Simulation summary

Compound; Space group; Case; Theory; Result
Si: silicon with 1 C and 2 N added, and 1 Si removed, structure 8cfaab; -; -; PBEsol; ΔE vs. initial structure 0.71 eV
Tl knock-out event in GaSb at +2% lattice strain; -; -; DFT (PBEsol); formation energy of the Frenkel defect 2.88 eV
GaAs doped to 10^19 cm⁻³ with zinc, grown at 850 °C in 10^−1 bar of hydrogen with the anion chemical potential a fraction 0.5 of the way from the anion-poor to the anion-rich limit, and subsequently annealed at 450 °C; -; -; HSE (33% exact exchange) defect energies with PBEsol corrections in mass action; log₁₀(p/cm⁻³) 19.00
ordered Rb0.75K0.25NbN2; P2_12_12_1; -; DFT (r2SCAN); "crystal density 4.25 g/cm^3; signed distance to the hull of all other phases (positive above) 0 meV/atom; cohesive energy of the solid 5.19 eV/atom"
sodium tantalum nitride (NaTa2N3); P-3m1; -; DFT (r2SCAN); ΔHf -1.1 eV/atom
germanium monoxide (GeO); Pca2_1; (0 1 0) surface; band alignment in G0W0 (on r2SCAN's bands); "ionization energy (G0W0) 6.06 eV; G0W0 electron affinity of the most stable surface 2.76 eV"
intermetallic Zr2Os3Ir; P6_3/mmc; -; DFT (r2SCAN); ΔHf -0.5 eV/atom
intermetallic Cu2Ga2Al; P-3m1; (01-11) surface; DFT (r2SCAN); surface energy 0.9 J m⁻²